* hexagonal Mg2Sn3O8 (P63mc), temperature: 300, mass of: Mg, mass: 81.0: Boltzmann equation in r2SCAN+U, with Mg's mass set to 81 fraction of κ_L due to wave-like tunneling at 300 K from the r2SCAN+U Boltzmann transport equation with one element's atomic mass altered 4.22 %, proportion of heat-carrying phonon scattering caused by 4-phonon interactions at 300 K (Peierls-Boltzmann equation, r2SCAN with a Hubbard U correction, one element assigned a different mass) 3.0 %, mean free path Λ_50 at which the normalised cumulative κ_lat reaches 0.5 (r²SCAN+U BTE, one element's mass modified, T = 300 K) 71.6 nm, a-axis lattice thermal conductivity at 300 K (BTE, r2SCAN+U, atomic mass of one element modified) 9.79 W/m·K, lattice thermal conductivity along the b axis at 300 K (BTE, r2SCAN+U) with the atomic mass of one element modified 9.79 W/m·K, κ_ph ∥ c (300 K, phonon BTE, r2SCAN+U, mass of one atomic species changed) 5.66 W/m·K
* monoclinic Ba4Ag2O7 (P21/c), temperature: 300, mass of: Ag, mass: 63.5: Boltzmann equation in r2SCAN+U, with Ag's mass set to 63.5 fraction of κ_L due to wave-like tunneling at 300 K from the r2SCAN+U Boltzmann transport equation with one element's atomic mass altered 20.94 %, proportion of heat-carrying phonon scattering caused by 4-phonon interactions at 300 K (Peierls-Boltzmann equation, r2SCAN with a Hubbard U correction, one element assigned a different mass) 12.6 %, mean free path Λ_50 at which the normalised cumulative κ_lat reaches 0.5 (r²SCAN+U BTE, one element's mass modified, T = 300 K) 22.1 nm, a-axis lattice thermal conductivity at 300 K (BTE, r2SCAN+U, atomic mass of one element modified) 1.86 W/m·K, lattice thermal conductivity along the b axis at 300 K (BTE, r2SCAN+U) with the atomic mass of one element modified 1.45 W/m·K, κ_ph ∥ c (300 K, phonon BTE, r2SCAN+U, mass of one atomic species changed) 1.53 W/m·K